Simulation summary

## Ba2PdIrO6 (barium palladium iridium oxide) (I4/m)
r2SCAN results
electrons per atom (filled shells, Ba 5p): 5.9
band centre from the valence band top (filled shells, Ba 5p): -11.43 eV
electrons per atom (filled shells, Pd 4d): 8.5
band centre from the valence band top (filled shells, Pd 4d): -2.38 eV
electrons per atom (filled shells, Ir 5d): 6.1
band centre from the valence band top (filled shells, Ir 5d): -5.14 eV

## NaAc2InS5 (sodium actinium indium sulfide) (Cmc21)
r2SCAN results
electrons per atom (filled shells, In 5s): 0.9
band centre from the valence band top (filled shells, In 5s): -6.31 eV
electrons per atom (filled shells, In 5p): 1.6
electrons per atom (filled shells, Ac 6d): 1.7
electrons per atom (filled shells, Ac 5f): 0.5
band centre from the valence band top (filled shells, Ac 5f): -2.66 eV

## intermetallic Ca2Au2GaAl3 (Cm)
r2SCAN results
electrons per atom (filled shells, Au 5d): 9.6
band centre from the Fermi level (filled shells, Au 5d): -5.60 eV
electrons per atom (filled shells, Ga 4s): 1.3
band centre from the Fermi level (filled shells, Ga 4s): -6.38 eV
electrons per atom (filled shells, Ga 4p): 2.6
band centre from the Fermi level (filled shells, Ga 4p): -2.82 eV

## intermetallic Ca3Ni6Sn5 (Immm)
r2SCAN results
electrons per atom (filled shells, Ni 3d): 9.0
band centre from the Fermi level (filled shells, Ni 3d): -1.79 eV
electrons per atom (filled shells, Sn 5s): 1.6
band centre from the Fermi level (filled shells, Sn 5s): -7.76 eV
electrons per atom (filled shells, Sn 5p): 3.2
band centre from the Fermi level (filled shells, Sn 5p): -3.03 eV

## Ca4CrN4 (calcium chromium nitride) (P-1)
r2SCAN results
electrons per atom (filled shells, Cr 3d): 4.3
band centre from the valence band top (filled shells, Cr 3d): -3.33 eV
electrons per atom (filled shells, N 2p): 4.6
band centre from the valence band top (filled shells, N 2p): -3.24 eV

## Y2IrPdC (yttrium iridium palladium carbide) (P4/mmm)
r2SCAN results
electrons per atom (filled shells, Y 4d): 1.9
band centre from the Fermi level (filled shells, Y 4d): -2.63 eV
electrons per atom (filled shells, Ir 5d): 7.5
band centre from the Fermi level (filled shells, Ir 5d): -3.26 eV
electrons per atom (filled shells, Pd 4d): 9.4
band centre from the Fermi level (filled shells, Pd 4d): -2.71 eV

## Ba5As (C2/m)
r2SCAN results
electrons per atom (filled shells, Ba 5p): 6.0
band centre from the Fermi level (filled shells, Ba 5p): -14.79 eV
electrons per atom (filled shells, As 4s): 1.9
band centre from the Fermi level (filled shells, As 4s): -10.13 eV
electrons per atom (filled shells, As 4p): 5.0
band centre from the Fermi level (filled shells, As 4p): -2.27 eV

## Os2B3 (osmium boride) (P63/mmc)
r2SCAN results
electrons per atom (filled shells, Os 5d): 6.7
band centre from the Fermi level (filled shells, Os 5d): -4.87 eV
electrons per atom (filled shells, B 2p): 2.4
band centre from the Fermi level (filled shells, B 2p): -6.11 eV

## BaCu2Si2O7 (Pnma)
r2SCAN+U results
electrons per atom (filled shells, O 2p): 5.2
band centre from the valence band top (filled shells, O 2p): -2.95 eV

## VRh (Cmmm)
r2SCAN results
electrons per atom (filled shells, V 3d): 3.8
band centre from the Fermi level (filled shells, V 3d): -2.28 eV
electrons per atom (filled shells, Rh 4d): 8.2
band centre from the Fermi level (filled shells, Rh 4d): -3.53 eV

## AlSnIrO6 (aluminum tin iridium oxide) (P-31c)
r2SCAN results
electrons per atom (filled shells, Al 3p): 0.6
band centre from the valence band top (filled shells, Al 3p): -5.42 eV
electrons per atom (filled shells, Sn 5s): 0.7
band centre from the valence band top (filled shells, Sn 5s): -8.02 eV
electrons per atom (filled shells, Sn 5p): 0.9
band centre from the valence band top (filled shells, Sn 5p): -5.72 eV

## TbAuSn (P63mc)
r2SCAN results
electrons per atom (filled shells, Sn 5p): 3.1
band centre from the Fermi level (filled shells, Sn 5p): -3.25 eV

## intermetallic BaAu2Al (P63/mmc)
r2SCAN results
electrons per atom (filled shells, Ba 5p): 6.0
band centre from the Fermi level (filled shells, Ba 5p): -14.01 eV
electrons per atom (filled shells, Au 5d): 9.7
band centre from the Fermi level (filled shells, Au 5d): -4.96 eV
electrons per atom (filled shells, Al 3p): 2.7
band centre from the Fermi level (filled shells, Al 3p): -3.00 eV

## Sr2RhAs (strontium rhodium arsenide) (Amm2)
r2SCAN+rVV10 results
electrons per atom (filled shells, Rh 4d): 8.9
band centre from the Fermi level (filled shells, Rh 4d): -1.92 eV
electrons per atom (filled shells, As 4s): 1.7
band centre from the Fermi level (filled shells, As 4s): -11.05 eV
electrons per atom (filled shells, As 4p): 4.4
band centre from the Fermi level (filled shells, As 4p): -3.05 eV

## SmCoC2 (samarium cobalt carbide) (Amm2)
r2SCAN results
electrons per atom (filled shells, Sm 5d): 2.0
band centre from the Fermi level (filled shells, Sm 5d): -3.66 eV
electrons per atom (filled shells, Co 3d): 7.8
band centre from the Fermi level (filled shells, Co 3d): -1.77 eV
electrons per atom (filled shells, C 2p): 3.2
band centre from the Fermi level (filled shells, C 2p): -5.02 eV

## RuAsSe (P21/c)
r2SCAN results
electrons per atom (filled shells, Se 4p): 4.1
band centre from the valence band top (filled shells, Se 4p): -4.36 eV

## RaNiCm2O5 (Immm)
r2SCAN+U results
electrons per atom (filled shells, Ni 3d): 8.2
band centre from the valence band top (filled shells, Ni 3d): -3.21 eV
electrons per atom (filled shells, Cm 6d): 1.3
band centre from the valence band top (filled shells, Cm 6d): -3.15 eV
electrons per atom (filled shells, Cm 5f): 7.1
band centre from the valence band top (filled shells, Cm 5f): -1.04 eV

## S (C2)
r2SCAN+rVV10 results
electrons per atom (filled shells, S 3p): 4.1
band centre from the valence band top (filled shells, S 3p): -3.39 eV

## Mg2HgCdSe4 (magnesium mercury cadmium selenide) (I-42m)
r2SCAN+rVV10 results
electrons per atom (filled shells, Hg 5d): 10
band centre from the valence band top (filled shells, Hg 5d): -6.01 eV
electrons per atom (filled shells, Cd 4d): 10
band centre from the valence band top (filled shells, Cd 4d): -7.66 eV
electrons per atom (filled shells, Se 4p): 5.3
band centre from the valence band top (filled shells, Se 4p): -1.81 eV

## intermetallic MoPd4 (I4/m)
r2SCAN results
electrons per atom (filled shells, Mo 4d): 5.0
band centre from the Fermi level (filled shells, Mo 4d): -2.78 eV
electrons per atom (filled shells, Pd 4d): 9.2
band centre from the Fermi level (filled shells, Pd 4d): -3.20 eV

## Pu5Si3 (plutonium silicide) (I4/mcm)
r2SCAN results
electrons per atom (filled shells, Pu 6d): 2.3
band centre from the Fermi level (filled shells, Pu 6d): -2.53 eV
electrons per atom (filled shells, Pu 5f): 5.4
band centre from the Fermi level (filled shells, Pu 5f): -1.07 eV
electrons per atom (filled shells, Si 3p): 2.5
band centre from the Fermi level (filled shells, Si 3p): -2.09 eV

## Zn2NiWO6 (zinc nickel tungsten oxide) (P21/c)
r2SCAN+U results
electrons per atom (filled shells, Zn 3d): 9.9
band centre from the valence band top (filled shells, Zn 3d): -4.76 eV
electrons per atom (filled shells, Ni 3d): 8.2
band centre from the valence band top (filled shells, Ni 3d): -2.60 eV
electrons per atom (filled shells, W 5d): 3.0
band centre from the valence band top (filled shells, W 5d): -4.76 eV

## K2PbNi(NO2)6 (Fm-3)
r2SCAN+U results
electrons per atom (filled shells, K 3p): 6.0
band centre from the valence band top (filled shells, K 3p): -13.24 eV
electrons per atom (filled shells, Pb 6s): 2.0
band centre from the valence band top (filled shells, Pb 6s): -5.99 eV
electrons per atom (filled shells, Pb 6p): 1.1
band centre from the valence band top (filled shells, Pb 6p): -3.42 eV

## AgBr4Cl (P-1)
r2SCAN+rVV10 results
electrons per atom (filled shells, Ag 4d): 9.9
band centre from the valence band top (filled shells, Ag 4d): -2.36 eV
electrons per atom (filled shells, Br 4p): 5.1
band centre from the valence band top (filled shells, Br 4p): -2.72 eV
electrons per atom (filled shells, Cl 3p): 5.2
band centre from the valence band top (filled shells, Cl 3p): -2.89 eV